Computed values

Compound	Space group	System	Functional	Remark	Result
Co diffusion along the Σ13 (320)[001] symmetric tilt grain boundary in fcc Cu	-	-	r²SCAN	this method missed its lab check; may depend on the cell's width	vacancy-mediated migration barrier of substitutional Co on Cu sites along [2-30], as an Co–vacancy pair 0.67 eV; energy barrier for Co interstitial or interstitialcy migration along [2-30] 1.41 eV
4H-SiC	-	O-S pair (O_i–S_C), 4H polytype, charge +1, spin 1/2, on the quasi-cubic site of C, about C1 symmetry, nucleus: C with 4 Si at 1.87 to 1.89 Å, 2.75 Å from the atom with the most spin	HSE06	this charge is never the stable one	principal ¹³C hyperfine coupling constant of smallest magnitude 18.9 MHz; middle principal component of the carbon-13 HFC tensor (ordered by magnitude) 19.2 MHz; ¹³C hyperfine principal value Azz (largest in magnitude) 32.4 MHz; core contribution to A_iso(¹³C) -4.17 MHz
H-containing amorphous SiOCN (11 at.% H, simulated as Si40O40N18C10H14)	-	reaction Si-C + HCl → Si-Cl + H-C of one molecule with one Si-C bond, scission of a representative 1.88 Å bond, with 2 O and 2 C around the attacked silicon and 2 H and 2 Si around the leaving carbon, whose other bonds lie 106°, 107° and 120° from it	r2SCAN+rVV10	barely checked against measurements; the glass is a bond-switching model; probably about 0.2 eV too low, to judge by coupled cluster on molecules	transition state energy ETS (referenced to the free gas and pristine glass) 1.56 eV; ETS − E(lowest state of the molecule beside the bond) 2.03 eV
breaking of the Ta-O bond in a cluster model of Ta2O5, TaO(OH)2-OTaO(OH)2, on reaction with HF in the aqueous phase	-	1 M etchant, 6 more waters treated explicitly, bond from the metal to the incoming group forms first	ωB97M-V/SMD//B3LYP-D4	this method missed its lab check; includes the metal's uptake of water; the metal may hold too few waters; forms with a further bridge, which can be much lower, were left out	free energy of the product complex with respect to the isolated reactants at 25 °C -107.1 kJ/mol
W(110)/amorphous Al2O3/W(110) with an excess of 6.2 O atoms nm⁻²	-	O atom (bonded to 1 Si at 1.61 Å and 2 Al at 1.83 to 1.97 Å; bonded to the added Si; 3.8 Å into the amorphous Al2O3 from the electrode's outer plane) at Si on Al's site (3.1 Å into the amorphous Al2O3 from the electrode's outer plane) in a stack	r2SCAN ΔSCF	atoms' shifts narrowly missed their lab check; one small model of the interface; the stack has a lower, rebuilt form; includes a wider rearrangement of the stack; the oxide's binding energies are probably too high	O 1s XPS peak position in binding energy (EF = 0, calibrated to one measured peak) 532.90 eV
gas-phase dissociative ionization e⁻ + CoCp(vtms) → CoCp + SiMe3(vinyl)⁺ + 2 e⁻	-	vtms: vinyltrimethylsilane	ωB97M-V//ωB97X-D3(BJ)	not checked against measurements	0 K thermochemical limit for the reaction 10.95 eV
reaction Ru(acac)2(CO)2* + O* → Ru(acac)(CO)2* + CH3C(O)2CHC(CH3)O* on Ru(10-15)	-	acac: acetylacetonate	rev-vdW-DF2	this method puts whole depositions too far uphill	reaction energy relative to isolated adsorbed species, without coadsorbate interactions -1.68 eV
cubic Y2O3	Ia-3	Ge on Y's site, on the Y site with 6 O neighbours at a mean 2.28 Å, net spin 1 μB at charge 0 and 0 μB at charge -1	HISS	one charge is never the lowest (negative U); such values missed their lab check	vertical emission energy for radiative electron capture at charge state 0 0.91 eV; vertical optical transition energy for electron ionization at q = -1 4.28 eV
HfSiO4	I41/amd	Ni on Hf's site, net spin 3 μB at charge +1 and 2 μB at charge 0	r²SCAN	the spin is unsure; such values missed their lab check	effective phonon energy ħΩ in charge state +1, along the +1/0 configuration coordinate 37 meV; Franck–Condon relaxation energy in charge state 0 after a vertical transition from charge state +1 0.79 eV; Huang–Rhys factor S for relaxation in charge state 0 from the geometry of charge state +1 16; effective phonon energy ħΩ in charge state 0, along the +1/0 configuration coordinate 39 meV; PL FWHM (0 K, electron capture, initial charge +1) 0.52 eV
clean (111) surface of iridium	-	surface Ir atom (bonded to 9 Ir, and to C and W of the adsorbate; 0.2 Å above the adsorbate-free surface's top heavy atom; one of 2 alike) beside the adsorbed product of the step W(CO)6 → W(CO)5* + CO*, 0.98 nm⁻² coverage	RPBE ΔSCF on r2SCAN+rVV10 geometries	its lab check passed, but had no case like this; the product may have lower forms	Ir 4f7/2 core-level binding energy (CLBE, Fermi-level reference, aligned to one measured peak) 60.61 eV; XPS chemical shift of Ir 4f7/2 from the substrate component -0.20 eV
Ta2Si	I4/mcm	free-standing [001] nanowire (d = 0.98 nm), periodic Ta16Si8 cell of 24 atoms, current parallel to the wire at 300 K, weighted by atomic-sphere projections	r²SCAN	partly reconstructed from the ideal cut; magnetic here, unlike the bulk, perhaps spuriously; functionals differ widely on its moments	G_undercoordinated/G_total (ballistic) 80.0 %
alpha-Al2O3	-	Al-site Tc (TcAl), charge +2, spin 1, about C1 symmetry, nucleus: Al with 6 O at 1.79 to 2.12 Å, 2.88 Å from the atom with the most spin	r2SCAN on HSE06 geometries	the isotropic part lacks core polarization	²⁷Al isotropic hyperfine coupling constant 7.46 MHz; ²⁷Al dipolar hyperfine coupling b (A∥ = a_iso + 2b) 1.00 MHz
surface reaction SiClF3_ads → SiF3_ads + Cl_ads on Ti5Si3(0001), Si/Ti termination	-	-	RPBE//rev-vdW-DF2	not checked against measurements; the program warned about an electronic state	reaction energy relative to isolated adsorbed species, without coadsorbate interactions -1.70 eV
β-ZrF4 (-111) facet	-	ligand transfer F* + Zn(CH3)2 → CH3* + ZnF(CH3), which hands CH3 to a top Zr atom (originally bonded to 6 F), A = 1.80 nm² per surface cell	transition-state theory on HSE06-D3(BJ)//r2SCAN+rVV10	r2SCAN+rVV10 missed its lab check on barriers; the products lie above the transition state	log10 of the gas-surface reaction rate per open site in s⁻¹ at 1 Torr and 150 °C, gas phase as the initial state -1.8; log10 of the gas-surface reaction rate per open site in s⁻¹ at 1 Torr and 250 °C, gas phase as the initial state -1.2; log10 of the gas-surface reaction rate per open site in s⁻¹ at 1 Torr and 350 °C, gas phase as the initial state -0.8; log10 of the rate constant (s⁻¹) from the adsorbed state at 150 °C 2.7; log10 of the rate constant (s⁻¹) from the adsorbed state at 250 °C 4.4; log10 of the rate constant (s⁻¹) from the adsorbed state at 350 °C 5.5
6-layer stack of BN in Ab Bc Ab Bc Ca Ab stacking	-	stacking sequence read from the bottom up, capital letters denote anions	r2SCAN+rVV10	not checked against measurements	CBM weight on layer 5 from the bottom 40 %; CBM weight on layer 6 from the bottom 29 %
hexagonal La2O3	-	La-site Ir (IrLa)	r2SCAN with HSE06 band edges	spin-orbit coupling matters here, and is left out; less sure for a partly filled d or f shell; r2SCAN misplaces the host's 4f levels; an unsure finite-size correction; the host's gap may be too narrow	charge-state transition level (-2/-4) referenced to the VBM 4.05 eV; charge-state transition level (-2/-4) under the CBM 1.23 eV
Sn(NMe2)4 adsorbed on Ge(100)-(2×1), with one H on each dimer atom	-	molecular adsorbate, areal density 0.78 nm⁻²	rev-vdW-DF2//r2SCAN+rVV10	not checked against measurements; at best metastable, as a reacted form is lower in r2SCAN+rVV10	adsorption energy (negative if bound) -0.61 eV
O interstitial close to the Si(110)/SiO2 interface	-	1.7 Å from interface 1 into the Si, 2×Si bonds at Q = 0, 2×Si bonds at Q = -2, EF at Si valence-band top, chemical potential from the isolated O2 molecule	HISS	one site in one model; its rebonding leaves an atom further out short of a bond; its depth differs with its charge; not checked against measurements	formation energy for a defect charge of -1 0.90 eV; formation energy for a defect charge of -2 2.20 eV
sinoite (Si2N2O)	-	Si-site Ti (TiSi), spin state with total moment 2 μB for defect charge -2 and 1 μB for defect charge -3, metastable form of the defect at charge -2	HSE06	one charge is never the lowest (negative U)	ΔQ in the one-dimensional configuration coordinate diagram (-2/-3) 1.66 amu^½ Å; largest atomic displacement between the -2 and -3 charge states 0.24 Å
Ni	Fm-3m	unsupported 3-nm-thick nanosheet with (111) faces, made, 15-layer slab at 300 K, current in the [10-1] direction, from site projections within atomic spheres	PBEsol	-	G_surf/G_total (ballistic, surface states having over 75% of their weight within 5 Å of the surface) 0.0 %
tetragonal (P42/nmc) HfO2 with C on 1.56% of the anion sites and compensating vacancies on 1.56% of the O sites	-	stress-free, Hf32CO62 cell	PBEsol	not checked against measurements; the tetragonal cell is distorted, and is tetragonal only on average	shortest edge length of the pseudo-cubic unit cell 5.061 Å; bpc (apc ≤ bpc ≤ cpc) 5.091 Å; longest edge of the pseudocubic cell 5.152 Å
amorphous-phase LaAlO3	-	reaction Al-O + H2 → Al-H + H-O of one molecule with one Al-O bond, for cleavage of an individual 1.76 Å Al–O bond chosen for a low-lying transition state, target Al bearing 4 O, departing O shared by 1 Al and 3 La at 84°, 123° and 131° to that bond	r2SCAN+rVV10	this method missed its lab check on reaction energies; a learned potential made the glass; other bonds change too; the search is unsure in glasses with a metal; the attacked bond doesn't fully break	ΔrE relative to the infinitely separated molecule and glass, negative if exoergic 0.32 eV
HfS2 (P-3m1) with P on 2.08% of the S sites (6.2×10²⁰ cm⁻³)	-	bulk layered compound, periodic impurities in the neutral charge state, lattice vectors from r2SCAN+rVV10 before doping, SOC off	HSE06 on r2SCAN+rVV10 geometries	not checked against measurements	calculated band gap of the pristine host 1.855 eV; energy separation of filled and empty bands in the doped crystal at the calculated k-points 0.803 eV
gas-phase dissociative ionization e⁻ + Si(SiMe3)Cl3 → SiCl3 + SiMe3⁺ + 2 e⁻	-	-	CCSD(T)//ωB97X-D3(BJ)	not checked against measurements	0 K thermochemical limit for the reaction 9.87 eV
solid Li(C17H35N4) (C17H35N4 has SMILES CCN(CC)CCN=C(C)C=C(C)[N-]CCN(CC)CC)	-	molecular crystal, space group P-1, 4 formula units per primitive cell	r2SCAN-D4//rev-vdW-DF2	the same calculation in rev-vdW-DF2 missed its lab check on differences between like compounds	electronic sublimation energy (no vibrational corrections) 121.5 kJ/mol; molar enthalpy of sublimation at T = 298 K, taken as the electronic sublimation energy minus 2RT 116.5 kJ/mol; dispersion component (D4) of the static energy of sublimation 78.4 kJ/mol
m-HfO2	-	Nb-Ba pair (NbHf–BaHf), charge 0, spin 1/2, about C1 symmetry, nucleus: Hf with 7 O at 2.00 to 2.77 Å, 2.77 Å from the atom with the most spin	DD-PBE0 on HSE06 geometries	this charge is never the stable one; the isotropic part lacks core polarization	¹⁷⁷Hf isotropic hyperfine parameter a_iso -14.4 MHz; dipolar ¹⁷⁷Hf hyperfine coupling constant T (A∥ = a_iso + 2T) 0.30 MHz
2H-MoS2	P63/mmc	I on S's site	DD-RSH-CAM	this method missed its lab check	charge-state transition level (+1/0) under the CBM 0.47 eV
amorphous In-Zn-O with In:Zn = 1:5	-	Zn atom (bonded to 4 O; 2.75 Å from the defect) at interstitial H (charge -1; as a hydroxyl; nearest metals Zn at 2.5 Å, Zn at 2.5 Å, Zn at 2.6 Å, Zn at 2.7 Å and In at 2.9 Å)	LAK on r2SCAN geometries	such values missed their lab check; a learned potential made the glass; it may ionize in a larger cell; metals trap two of the electrons, and in HSE06 such forms are almost never as stable as charge +1; includes a lasting rearrangement of the glass	⁶⁷Zn quadrupolar coupling constant C_Q 11.8 MHz
Se-doped monoclinic HfO2 (P21/c) with Se on 3.12% of anion sites	-	σ = 0, Hf32O62Se2 supercell	PBEsol	not checked against measurements	shortest edge length of the pseudo-cubic unit cell 5.125 Å; bpc (apc ≤ bpc ≤ cpc) 5.234 Å; longest edge of the pseudocubic cell 5.247 Å
(111) face of bare aluminum	-	ordered monolayer of the amine C6H7N (R-NH2 → RNH2*, R = phenyl), surface density 3.63 molecules per nm², 1 in each cell	rev-vdW-DF2	this kind of calculation missed its lab check; such changes were mostly too negative; a thicker slab binds a little more weakly	WF shift vs. uncoated substrate -1.78 eV
clean silicon (001) surface with a 2×1 reconstruction	-	reaction PH2C(CH3)3(g) → PHC(CH3)3* + H* (dissociative adsorption) at facing atoms of two dimer rows (bare Si and bare Si), lateral cell area of 2.36 nm²	rev-vdW-DF2//r2SCAN+rVV10	not checked against measurements	adsorption energy prior to reaction, negative for binding -1.62 eV
homobilayer of antiparallel GaSe-type InS in the AbbA CbbC configuration	-	stacking sequence read from the bottom up, capital letters denote anions	r2SCAN+rVV10	-	distance from the top atomic plane of the lower layer to the bottom atomic plane of the upper layer 2.995 Å; interlayer shear mode of rigid layers 15.1 cm⁻¹; ω_LBM (rigid layers) 25.2 cm⁻¹